First-principles data

r2SCAN predicts that an O atom (bonded to 1 In and 3 Zn at 1.97 to 2.13 Å) in amorphous InGaZnO₄ (a-InGaZnO₄) (defect-free, quenched sample 5) (remark: such values missed their lab check; a learned potential made the glass) has a quadrupole coupling C_Q of ¹⁷O of 0.94 MHz and a field-gradient asymmetry η of 0.65.